{"compound": "In-Zn-O in the amorphous phase (In:Zn at. ratio 5:1)", "system": "In atom (bonded to 5 O; to 6 O without the defect; 2.46 Å from the defect) at an O vacancy holding one H (charge +1; as H on metal; the missing O was bonded to 4 In; nearest metals In at 2.0 Å, In at 2.3 Å, In at 2.5 Å, In at 2.9 Å and Zn at 3.4 Å)", "method": "LAK on r²SCAN geometries", "remark": "such values missed their lab check, which had only other elements; a learned potential made the glass", "indium-115 quadrupolar coupling C_Q [MHz]": -252}